1. copper (Cu) in Fm-3m, No. 225, Ti-F complex formed by replacing two Cu atoms with one Ti and one F, 108-atom host supercell: r2SCAN meta-GGA (remark: this method missed its lab check on indium's pairs in Cu and Ag) binding energy Eb in the most energetically favorable arrangement identified (positive values indicate attraction) 0.798 eV
2. elemental ruthenium (Ru) in P6_3/mmc, No. 194, H_i–S_Ru defect pair, 96-site cell, 3.71 Å separation, no common host neighbours, H with 6 Ru neighbours: RPBE on rescaled r2SCAN geometries (remark: not checked against measurements) pair binding energy (positive when binding is favorable) 0.045 eV